Computed values

| Compound | Symmetry | System | Method | Result | lab value |
|---|---|---|---|---|---|
| monoclinic In2F3 | P21/c, no. 14 | - | DFT-HSE06 | calculated band gap 2.63 eV | - |
| naquite (iron monosilicide) | - | - | DFT-r2SCAN | energy of formation -0.27 eV per atom | formation enthalpy -78.5 kJ/mol (298 K) |
| monoclinic Mn5O8 | C2/m, no. 12 | - | DFT-HSE06 | calculated band gap 2.26 eV | - |
| hexagonal HfWSi | P-62m, no. 189 | - | DFT-r2SCAN | net moment 0.00 μB per atom | - |
| rhombohedral ordered CdTe0.8S0.2 | R3m, no. 160 | - | r2SCAN+rVV10 | bulk modulus 45 GPa | - |
| LiAlSe2 | Pna21 | (010) surface | DFT-r2SCAN | surface energy 0.50 J/m² | - |
| karrooite (MgTi2O5) | Cmcm | temperature: 300 | DFT-r2SCAN | lattice thermal conductivity in its best direction at 300 K by the Boltzmann equation in r2SCAN 10.85 W/(m K); mean lattice thermal conductivity with one isotope of each element at 300 K by the Boltzmann equation in r2SCAN 9.98 W/(m K); share of the heat-carrying phonons' scattering that is by four-phonon collisions at 300 K by the Boltzmann equation in r2SCAN 7.2 %; free path beyond which half of the heat is carried at 300 K by the Boltzmann equation in r2SCAN 67.7 nm; lattice thermal conductivity along a at 300 K by the Boltzmann equation in r2SCAN 10.85 W/(m K); lattice thermal conductivity along b at 300 K by the Boltzmann equation in r2SCAN 9.30 W/(m K) | - |
| orthorhombic ScInS3 | Cmc21, no. 36 | - | DD-r2SCANH with spin-orbit coupling | excess of the least direct gap over the band gap by DD-r2SCANH 0.11 eV | - |